Simulation summary

* w-aluminium nitride, Cr replacing Al, charge +2, spin 1/2, about Cs symmetry, nucleus: N with 1 Cr at 1.81 Å and 3 Al at 1.97 to 1.98 Å, 1.81 Å from the atom with the most spin: DD-PBE0 on HSE06 geometries ¹⁴N isotropic hyperfine coupling constant -4.37 MHz, axial part b of the ¹⁴N hyperfine interaction (A∥ = a_iso + 2b) 2.84 MHz, ¹⁴N nuclear quadrupole coupling constant -1.04 MHz, Voronoi spin population of the atom -0.015 electrons
* h-boron nitride, Be replacing B next to a B-on-N antisite defect, at the measured lattice, charge 0, spin 1/2, about Cs symmetry, nucleus: N with 3 B at 1.41 to 1.46 Å, 2.66 Å from the atom with the most spin, mean of 2 alike: PBEsol on HSE06 geometries ¹⁴N isotropic hyperfine coupling constant 0.14 MHz, axial part b of the ¹⁴N hyperfine interaction (A∥ = a_iso + 2b) 1.75 MHz, Voronoi spin population of the atom 0.033 electrons